With r²SCAN+rVV10 with HSE06 band edges, we obtain for a F atom occupying a S lattice site (FS) in Si2Se3S in Cm, no. 8 a (+1/0) donor level above the valence band of 1.01 eV, a (+1/0) donor level below the conduction band of 1.88 eV, a (0/-1) acceptor level above the valence band of 1.97 eV and a (0/-1) acceptor level below the conduction band of 0.92 eV.

With r2SCAN meta-GGA, we obtain for a dilute As solute in TiFe6Ge6 in P6/mmm (remark: it replaces Ge) a solution enthalpy at the solid solubility limit of 0.53 eV and a ΔV on adding the solute of 1.6 Å³ per solute atom.

With HSE06 hybrid DFT, we obtain for the As–H complex (As_C–H_i) in C (carbon) in Fd-3m, no. 227 a (+1/0) donor level above the valence band of 2.49 eV and a (+1/0) donor level below the conduction band of 2.81 eV.

Calculations on a neutral Ti vacancy (VTi) in TiS (titanium monosulfide) in P-6m2, no. 187 (Ti-rich) with r2SCAN meta-GGA yield a defect formation energy (no ionic relaxation) of 3.09 eV and a change in net magnetisation of 0.0 μB.

Calculations on antisite S on the Ge sublattice (SGe) in SnGeS3 in P21/c, no. 14 with r²SCAN+rVV10 with HSE06 band edges yield a number of unpaired electrons (q = +2) of 0.00, a number of unpaired electrons (q = 0) of 0.00, a number of unpaired electrons (q = -1) of 1 and a number of unpaired electrons (q = -2) of 0.00.

With r²SCAN with HSE06 band edges, we obtain for a B vacancy (VB) in β-boron oxide in Cmc21, no. 36 an emission linewidth at 300 K for electron capture by the -2 charge state of 1.06 eV.

With r2SCAN meta-GGA, we obtain for a random solid solution of GdxBi1−xVO4 (x = 0.25) in I41/amd, no. 141 an average Gd–O nearest-neighbor distance of 2.41 Å and an average Bi–O nearest-neighbor distance of 2.45 Å.

Calculations on a Li atom occupying a Ca lattice site (LiCa) in Sr2CaMoO6 in P21/c, no. 14 (in the growth environment that most promotes this defect) with r²SCAN with HSE06 band edges yield a defect formation energy ΔHD,q (q = +1, EF = EV) of 0.28 eV, a defect formation energy ΔHD,q (q = 0, EF = EV) of 1.22 eV and a defect formation energy ΔHD,q (q = -1, EF = EV) of 2.35 eV.

With r²SCAN with HSE06 band edges, we obtain for antisite Mg on the Al sublattice (MgAl) in T2-MgAl2C2 (in the growth environment that most promotes this defect) (remark: further charges may be stable) a defect formation energy E^f for a mid-gap Fermi level of 0.93 eV.

With r²SCAN with HSE06 band edges, we obtain for a Li atom occupying a Mg lattice site (LiMg) in Mg2ZnO3 in Cmc21, no. 36 (remark: further charges may be stable) an emission linewidth at 300 K for electron capture by the 0 charge state of 0.59 eV.

Calculations on the (110) face of CaNi3O4 in Pm-3n, no. 223 (top layer half a layer of CaO2, then Ni) with r²SCAN+U yield an E_surf of 2.51 J/m^2.

With r²SCAN+rVV10, we obtain for the (001) face of CuAlTe2 (copper aluminum ditelluride) in Pm, no. 6 (top layer Te, then CuAl, from the bulk band edges) an EA of 3.48 eV.

With HSE06 hybrid DFT, we obtain for Si on Zr's site next to Sr on Zr's site in monoclinic ZrO2 in P21/c (remark: the host may rearrange around Si_Zr–Sr_Zr(0); shallow levels aren't counted) a q_max (most positive stable charge) of 0 e.

Calculations on Al on Mg's site in Ag2MgSnS4 in P-42m (in the growth that favours it most) with r²SCAN with HSE06 band edges (remark: further charges may be stable) yield a defect formation energy ΔHD,q (q = +1, EF = EV) of -0.44 eV and a defect formation energy ΔHD,q (q = -1, EF = EV) of 2.71 eV.

With r²SCAN+rVV10 with HSE06 band edges, we obtain for a Ba atom occupying a K lattice site (BaK) in K2Te (potassium telluride) in Fm-3m, no. 225 (in the growth environment that most promotes this defect) a defect formation energy ΔHD,q (q = +1, EF = EV) of -1.98 eV and a defect formation energy ΔHD,q (q = 0, EF = EV) of 0.88 eV.

Calculations on the (001) surface of Ni4Ir3 in I4/mmm (ending in Ni over Ir and Ni) with r2SCAN meta-GGA yield a vacuum work function of 4.66 eV.